First-principles data

Si(100)-(2×1), with one Cl on each dimer atom, etch step (*Si)2SiCl2 → the surface without it + SiCl2(g) (SiCl2 leaving; once the site has reacted with 1 Cl2), 1.18 nm² cell by r2SCAN+rVV10 (remark: includes the strain of a crowded layer) -> zero-point correction to the activation barrier -0.07 eV, ZPE correction to ΔEr to the separated products -0.10 eV
β-Si3N4(0001) surface terminated with 6.0 F and 6.0 NH per nm², etch step (*N)SiF3 + *Si-F → *N-*Si + SiF4(g), where the two that stay were already bonded before the step (SiF4 leaving, with a neighbour's F; once the site has reacted with 2 HF), 1.50 nm² cell by r2SCAN+rVV10 (remark: the saddle covers only part of the step) -> zero-point correction to the activation barrier -0.04 eV
hydroxylated α-Al2O3(0001), with 15.3 bridging OH per nm², reaction O-AlMeCl* + H2O → O-AlCl(OH)* + CH4 (co-reactant's ligand exchange; following O-H* + AlMe2Cl → O-AlMeCl* + CH4; the grafted Al is bonded to one O and two OH of the surface), 1.37 nm² cell by r2SCAN+rVV10 -> zero-point vibrational contribution to the activation energy out of the adsorbed precursor state -0.08 eV, ZPE contribution to the saddle-point energy relative to the separated reactants 0.01 eV, zero-point correction to E_ads before reaction 0.09 eV, zero-point vibrational energy (ZPVE) correction to the reaction energy between separated reactants and separated products 0.07 eV
α-quartz SiO2(0001) with 9.7 geminal silanols per nm², etch step (*O)Si(OH)3 + H2O(g) → *OH + Si(OH)4(g) (H2O breaking the last Si-O back bond, with a neighbouring group of the surface as the proton's relay; once the site has reacted with 1 H2O), 1.44 nm² cell by r2SCAN+rVV10 -> barrier ZPE correction (referenced to the adsorbed initial state) -0.04 eV, vibrational zero-point correction to the saddle-point energy relative to the infinitely separated reactants 0.07 eV, ΔZPE for reactant adsorption 0.11 eV, zero-point contribution to ΔE_rxn from separated reactants to separated products 0.01 eV